Formula & Case & Functional & Remark & Result \\
\hline
aqueous deprotonation step [CoF4(H2O)2]⁻ → [CoF4(OH)(H2O)]²⁻ + H⁺ & - & ωB97M-V/SMD//B3LYP-D4 with 12 explicit outer waters plus a DLPNO-CCSD(T) correction found without them & the same calculation in ωB97M-V/SMD missed its lab check; the method's mean absolute error on like measurements is 1.9 log units & pKa at 25 °C 8.0 \\
reaction [Zn(C3H4N2)(H2O)5]²⁺ ⇌ [Zn(C3H4N2)(OH)(H2O)3]⁺ + H2O + H⁺ in aqueous solution & ligand, in any protonation state: imidazole & r2SCAN-D4/SMD//B3LYP-D4 with no outer waters and a literature proton hydration energy & the same calculation in ωB97M-V/SMD missed its lab check; the method's mean absolute error on like measurements is 4.0 log units & pKa at 25 °C 7.7 \\
the aqueous equilibrium [Cu(CH2N5)(H2O)] ⇌ [Cu(CH2N5)(OH)]⁻ + H⁺ & ligand, in any protonation state: 5-aminotetrazolate & PBE0-D3(BJ)/SMD//B3LYP-D4 with 12 explicit outer waters & the same calculation in ωB97M-V/SMD missed its lab check; the method's mean absolute error on like measurements is 2.2 log units & pKa at 25 °C 6.3 \\
aqueous-phase deprotonation reaction [Sc(OH)(H2O)5]²⁺ → [Sc(OH)2(H2O)4]⁺ + H⁺ & - & ωB97M-V/SMD//B3LYP-D4 with 12 explicit outer waters & this method missed its lab check; the method's mean absolute error on like measurements is 1.6 log units & pKa at 25 °C 6.1; standard Gibbs energy of reaction at 25 °C 34.9 kJ/mol \\
aqueous-phase deprotonation reaction [Au(OH)(H2O)3]²⁺ → [Au(OH)2(H2O)2]⁺ + H⁺ & - & ωB97M-V/SMD//B3LYP-D4 with 12 explicit outer waters plus a DLPNO-CCSD(T) correction found without them & the same calculation in ωB97M-V/SMD missed its lab check; the method's mean absolute error on like measurements is 1.9 log units & pKa at 25 °C -3.1 \\
the aqueous equilibrium [HfCl2(OH)2(H2O)2] ⇌ [HfCl2(OH)3(H2O)]⁻ + H⁺ & - & DLPNO-CCSD(T)/CBS//B3LYP-D4 plus ωB97M-V/SMD solvation with no outer waters and a literature proton hydration energy & the same calculation in ωB97M-V/SMD missed its lab check; the method's mean absolute error on like measurements is 4.4 log units & pKa at 25 °C 4.4 \\
the aqueous equilibrium [Cr(H2O)6]³⁺ ⇌ [Cr(OH)(H2O)5]²⁺ + H⁺ & - & PBE0-D3(BJ)/SMD//B3LYP-D4 with no outer waters and a literature proton hydration energy & the same calculation in ωB97M-V/SMD missed its lab check; the method's mean absolute error on like measurements is 4.1 log units & pKa at 25 °C -3.4 \\
[Ni(SO4)(H2O)5] = [Ni(SO4)(OH)(H2O)4]⁻ + H⁺ in aqueous solution & ligand, in any protonation state: sulfate & ωB97M-V/C-PCM//B3LYP-D4 with no outer waters and a literature proton hydration energy & the same calculation in ωB97M-V/SMD missed its lab check & pKa at 25 °C 12.3 \\